crystal; space group; case; functional; result
CdTl2Te2; No. 14; -; r2SCAN+rVV10; volume 33.1 Å³ per atom
AsTe; No. 164; (0001)-oriented surface; r2SCAN+D4; work function 4.48 eV